Calculated properties

Bi4GeTe4 (10-13) (space group P-3m1, no. 164) | r2SCAN+D4 | WF: 4.19 eV
A15 OsMo3 (110) | r2SCAN meta-GGA | WF: 4.36 eV
alpha-Ti (10-11) (space group P63/mmc, no. 194) | r2SCAN meta-GGA | WF: 3.97 eV; vs measured: Ti (P63/mmc): work function = 4.33 eV (approximate)
ReV2 (110) (space group I4/mmm, no. 139) | DFT-LDA | WF: 5.00 eV
Co3MnTi2 (21-31) (space group R-3m, no. 166) | r2SCAN meta-GGA | WF: 3.85 eV
Al7Ga2 (110) (space group Immm, no. 71) | r2SCAN meta-GGA | WF: 4.35 eV
Sc2C (01-13) (space group P-3m1, no. 164) | DFT (PBEsol) | WF: 3.25 eV
Sn2GaPt3Hf3 (010) (space group Imm2, no. 44) | r2SCAN meta-GGA | WF: 4.50 eV
Al8Mo2W (113) (space group C2/m, no. 12) | r2SCAN meta-GGA | WF: 4.45 eV
half-Heusler CuMgSb (110) (space group F-43m, no. 216) | r2SCAN meta-GGA | WF: 3.92 eV
AlCo4Fe6Mn (102) (space group P4/nmm, no. 129) | r2SCAN meta-GGA | WF: 4.09 eV
Pd3Mn (10-10) (space group P63/mmc, no. 194) | r2SCAN meta-GGA | WF: 4.78 eV
Mo2VB4 (010) (space group Immm, no. 71) | r2SCAN meta-GGA | WF: 4.19 eV
Al7Cr3Te14 (space group P-3), (0001) surface | r2SCAN+rVV10 | WF: 3.74 eV
Ga4BeMg4 (20-1) (space group C2/m, no. 12) | r2SCAN meta-GGA | WF: 3.57 eV
Ba6AgS5 (space group P-3m1), (01-14) surface | DFT (PBEsol) | WF: 2.18 eV